Simulation summary

1. bare Mo(110) surface, reaction MoO2(acac)2 → C10H13MoO6* + H* (by C-H scission; MoO2(acac)2 = bis(acetylacetonato)dioxomolybdenum) at a full inhibitor layer of (dimethylamino)trimethylsilane (bound by SiMe3(NMe2) → SiC5H14N* + ½ H2; 2.0 per nm²), 1.54 nm² slab cell, gas phase at 10 Pa: transition-state theory on r²SCAN+rVV10 (remark: not checked against measurements; a higher saddle may lie on the way; an unconfirmed saddle; the inhibitors move aside, over an unknown barrier; with estimated vibrations) log10 of the net turnover frequency in s⁻¹ at 150 °C, neglecting competing reactions 4.2, log10 of the net turnover frequency in s⁻¹ at 250 °C, neglecting competing reactions 4.1, log10 of the net turnover frequency in s⁻¹ at 350 °C, neglecting competing reactions 4.1
2. ionizing electron–BO(OH) collision in the gas phase that yields the BO cation, a neutral OH fragment and 2 free electrons: r²SCAN-D4//ωB97X-D3(BJ) (remark: not checked against measurements) reaction threshold energy from thermochemistry at 0 K 19.20 eV
3. MgO(100) (clean surface), Si atom (bonded to 3 H and N, and to O of the surface) of intact adsorbed SiH3(NiPr2), adsorbed at a surface density of 0.71 × 10¹⁴ per cm²: PBEsol ΔSCF on r²SCAN+rVV10 geometries (remark: its lab check passed, but had no case like this) E_B(Si 2p3/2) (adsorbate-free surface E_vac = 0, calibrated to one experimental line) 105.03 eV
4. Ga₂O₃ (No. 12), β-Ga2O3 structure type with b < c < a and β = 104°, under (001) biaxial tension, equal in-plane strains, zero out-of-plane normal stress: r2SCAN ε_zz at ε_xx = ε_yy = 0.8% -0.5 %, ε_zz at ε_xx = ε_yy = 2% -1.1 %, ε_zz at ε_xx = ε_yy = 4% -2.1 %